- Ba3Mg2 [P4/mmm], (101) surface, 4.2 Å film: HSE03 (remark: doubtful: it includes the strain energy of another functional's geometry) surface energy 0.45 J/m²
- Mg3Ga [P-6m2], (11-20) face, film 9.5 angstroms in thickness: GGA-PBEsol surface energy 0.79 J/m²
- YTi2Al4 [I4/mmm], (100) surface, 10.3 Å film: PET-OMat-S (machine-learned potential) surface energy 1.63 J/m²
- Sc2Cu2Sn [P4/mbm], (101) face, film 9.3 angstroms in thickness: HSE (remark: doubtful: it includes the strain energy of another functional's geometry) surface energy 1.46 J/m²
- HfSn2SiO8 [Immm], (001) face, film 10.0 angstroms in thickness: HSE surface energy 1.11 J/m²
- ScTi5Co6 [Immm], (001) surface, 18.9 Å film: r2SCAN+rVV10 (remark: doubtful: it includes the strain energy of another functional's geometry) surface energy 2.70 J/m²
- Cs2PoCl2Br4 [I4/mmm], (101) face, film 6.3 angstroms in thickness: r2SCAN+SOC (remark: doubtful: it includes the strain energy of another functional's geometry) surface energy 0.07 J/m²
- Sr2SbBr [R-3m], (11-20) surface, 11.9 Å film: LDA (remark: doubtful: it includes the strain energy of another functional's geometry) surface energy 0.63 J/m²
- Ca4BiTe2I [I4/mmm], (100) face, film 6.3 angstroms in thickness: HSE surface energy 0.28 J/m²
- ScPd6Ga2 [C2/m], (110) face, film 7.7 angstroms in thickness: HSE (remark: doubtful: it includes the strain energy of another functional's geometry) surface energy 1.37 J/m²
- TaW3Mo8 [Immm], (001) surface, 4.7 Å film: EAM (force field) surface energy 2.35 J/m²
- CaRhZn [Pnma], (010) face, film 13.1 angstroms in thickness: PET-OMAD-S (machine-learned potential) surface energy 1.02 J/m²